First-principles data

Compound & Symmetry & Case & Method & Remark & net reaction energy per atom removed [eV] \\
\hline
δ-ZnCl2 (100) slab & - & reaction Zn* + 2 Cl* + 2 Htfac(g) → Zn vacancy + Zn(tfac)2(g) + 2 HCl(g) (tfac = trifluoroacetylacetonate) at a top Zn atom (originally bonded to 4 Cl), 1.82 nm² cell & ωB97M-V//r²SCAN+rVV10 & r2SCAN+rVV10 missed its lab check on which materials etch & 2.64 \\
bulk solid ScF3 & Pm-3m & etch reaction ScF3(s) + 3 NH3(g) → Sc(NH2)3(g) + 3 HF(g) & rev-vdW-DF2//r²SCAN+rVV10 & only r2SCAN+rVV10 has a lab check's verdict & 7.32 \\
(101) ZnF2 surface & - & reaction Zn* + 2 F* + 2 Hacac(g) → Zn vacancy + Zn(acac)2(g) + 2 HF(g) at a top Zn atom (originally bonded to 5 F), 1.32 nm² cell & r²SCAN+rVV10 & this method missed its lab check on which materials etch & 2.62 \\
GaF3(01-12) carrying one additional GaF3 formula unit & - & reaction Ga* + 3 F* + NH3(g) → GaF3(NH3)(g) at the added Ga atom (originally bonded to 6 F), 2.01 nm² cell & ωB97M-V//r²SCAN+rVV10 & not checked against measurements & 1.14 \\
α-AlF3(11-20) & - & reaction Al* + 3 F* + 3 HCOOH(g) → Al vacancy + Al(HCOO)3(g) + 3 HF(g) at a top Al atom (originally bonded to 5 F), 1.39 nm² cell & rev-vdW-DF2//r²SCAN+rVV10 & r2SCAN+rVV10 missed its lab check on which materials etch & 3.54 \\
bulk CuCl & F-43m & etch reaction CuCl(s) + 2 PEt3(g) → CuCl(PEt3)2(g) & r²SCAN+rVV10 & - & -1.12 \\
fluorinated α-Al2O3(0001) with 15.3×10¹⁴ F/cm² & - & reaction Al* + 3 F* + 2 iPrOH(g) → Al vacancy + AlF(OiPr)2(g) + 2 HF(g) at a top Al atom (originally bonded to 3 O and 3 F), 1.37 nm² cell & ωB97M-V//r²SCAN+rVV10 & r2SCAN+rVV10 missed its lab check on which materials etch & 5.58 \\
(001) SnF4 surface & - & reaction Sn* + 4 F* + 3 CH3OH(g) → Sn vacancy + SnF(OCH3)3(g) + 3 HF(g) at a top Sn atom (originally bonded to 6 F), 1.65 nm² cell & r²SCAN+rVV10 & this method missed its lab check on which materials etch & 5.41 \\
(10-10) LaCl3 surface & - & reaction La* + 3 Cl* + Hacnac(g) → La vacancy + LaCl2(acnac)(g) + HCl(g) (acnac = 4-iminopent-2-en-2-olate) at a top La atom (originally bonded to 8 Cl), 1.96 nm² cell & rev-vdW-DF2//r²SCAN+rVV10 & r2SCAN+rVV10 missed its lab check on which materials etch & 4.26 \\
amorphous HfOF2 & - & reaction Hf* + 4 F* + 3 HI(g) → Hf vacancy + HfFI3(g) + 3 HF(g) at a top Hf atom (originally bonded to 6 F), 1.39 nm² cell & HSE06-D3(BJ)//r²SCAN+rVV10 & r2SCAN+rVV10 missed its lab check on which materials etch; one site of one small amorphous model & 3.19 \\
β-ZrF4(100) with one added ZrF4 unit & - & reaction Zr* + 4 F* + 4 SiBr4(g) → ZrBr4(g) + 4 SiFBr3(g) at the added Zr atom (originally bonded to 6 F), 1.54 nm² cell & HSE06-D3(BJ)//r²SCAN+rVV10 & r2SCAN+rVV10 missed its lab check on which materials etch & 0.42 \\
fluorinated monoclinic HfO2(-111), with 18.3 F per nm² & - & reaction Hf* + 4 F* + iPrOH(g) → Hf vacancy + HfF3(OiPr)(g) + HF(g) at a top Hf atom (originally bonded to 6 F; already out on the surface, 6.3 Å from its lattice site), in a rebuilt form of the surface, 1.31 nm² cell & r²SCAN+rVV10 & this method missed its lab check on which materials etch; the surface has many rebuilt forms, and lower ones may exist; the surface is metastable, as it has a lower form & 2.93 \\
rutile SnO2(110) fluorinated to a coverage of 9.3 F atoms/nm² & - & reaction Sn* + 4 F* + 2 SiI4(g) → Sn vacancy + SnF2I2(g) + 2 SiFI3(g) at a top Sn atom (originally bonded to 5 O and 1 F), 1.29 nm² cell & r²SCAN+rVV10 & this method missed its lab check on which materials etch; sensitive to the slab's thickness & 3.42 \\
(10-14) MnCl2 surface & - & reaction Mn* + 2 Cl* + 2 H2(g) → Mn vacancy + MnH2(g) + 2 HCl(g) at a top Mn atom (originally bonded to 5 Cl), 1.58 nm² cell & rev-vdW-DF2//r²SCAN+rVV10 & r2SCAN+rVV10 missed its lab check on which materials etch & 5.99 \\
bulk solid ZrF4 & C2/c & etch reaction ZrF4(s) + 3 Hdmae(g) → ZrF(dmae)3(g) + 3 HF(g) (dmae = 2-dimethylaminoethoxide) & RPBE//r²SCAN+rVV10 & only r2SCAN+rVV10 has a lab check's verdict & 2.17 \\
(111) CdF2 surface & - & reaction Cd* + 2 F* + 2 HNMe2(g) → Cd vacancy + Cd(NMe2)2(g) + 2 HF(g) at a top Cd atom (originally bonded to 7 F), 1.50 nm² cell & ωB97M-V//r²SCAN+rVV10 & r2SCAN+rVV10 missed its lab check on which materials etch & 6.09 \\